Computed values

Task: estimate the LAK on r2SCAN+rVV10 geometries result for HfS2:Re (space group P-3m1) with Re substituting 2.08% of Hf, [Re_Hf] = 3.1×10²⁰ cm⁻³ (bulk layered compound, periodic impurities in the neutral charge state, lattice vectors from r2SCAN+rVV10 before doping, SOC off) (remark: not checked against measurements; one dopant per cell can't show mixed charge states).
Answer: number of free carriers per dopant in the host's bands 0.00

Task: estimate the r²SCAN result for R3m InGaZnO4 with Sb substituted for 4% of the In atoms (4.9×10²⁰ cm⁻³) (layered Ga/Zn ordering, periodically repeated neutral impurities, r2SCAN lattice of the pure host crystal, spin-orbit coupling not included) (remark: not checked against measurements; one dopant per cell can't show mixed charge states).
Answer: number of free carriers per dopant in the host's bands 0.00

Q: What does TASK on r2SCAN+rVV10 geometries give for hexagonal WS2 (2H, P63/mmc) with 6.25% F occupancy of the S site (2.3×10²¹ F atoms/cm³) (bulk vdW solid, neutral dopant array, undoped-host lattice parameters from r2SCAN+rVV10, site point group m, SOC off) (remark: not checked against measurements; another form is close in energy, and other methods may prefer it; one dopant per cell can't show mixed charge states)?
A: The number of free carriers per dopant in the host's bands is 0.00.

Task: estimate the LAK on r2SCAN+rVV10 geometries result for hexagonal MoTe2 (2H, P63/mmc) with 6.25% S occupancy of the Te site (1.6×10²¹ S atoms/cm³) (bulk layered compound, periodic impurities in the neutral charge state, lattice vectors from r2SCAN+rVV10 before doping, SOC off) (remark: not checked against measurements).
Answer: number of free carriers per dopant in the host's bands 0.00

Task: estimate the HSE06 on r2SCAN geometries result for titanium-doped 4H-SiC (P6_3mc) with [Ti_Si] = 7.6×10²⁰ cm⁻³ (1.56% of that sublattice) (periodically repeated neutral dopants, k site coordinated by 4 C, r2SCAN lattice constants of the pristine host, site symmetry 3m, no SOC) (remark: not checked against measurements; another form is close in energy, and other methods may prefer it).
Answer: number of free carriers per dopant in the host's bands 0.00 and calculated gap between the doped cell's filled and empty bands (at the sampled k-points) 3.102 eV

Q: What does TASK on r2SCAN geometries give for heavily selenium-doped SnO2 (P42/mnm) with 1.04% oxygen-site substitution (5.7×10²⁰ cm⁻³) (periodic array of neutral dopants, undoped r2SCAN lattice, site symmetry m, no SOC) (remark: not checked against measurements; another form is close in energy, and other methods may prefer it)?
A: The number of free carriers per dopant in the host's bands is 0.00.

Task: estimate the HSE06 on r2SCAN geometries result for F-43m SiGe containing 7.3×10²⁰ cm⁻³ of O_Ge defects (3.12% of Ge sites) (ordered alloy, periodic array of neutral dopants, at the undoped r2SCAN lattice, site symmetry mm2, no spin-orbit coupling) (remark: not checked against measurements; one dopant per cell can't show mixed charge states).
Answer: number of free carriers per dopant in the host's bands 0.00

Q: What does LAK on r2SCAN+rVV10 geometries give for 2H-MoTe2 (P63/mmc) with Br on 6.25% of the Te sites (1.6×10²¹ cm⁻³) (bulk layered crystal, periodic array of neutral dopants, at the undoped r2SCAN+rVV10 lattice, site symmetry m, no spin-orbit coupling) (remark: not checked against measurements; another form is close in energy, and other methods may prefer it; one dopant per cell can't show mixed charge states)?
A: The number of free carriers per dopant in the host's bands is 0.00.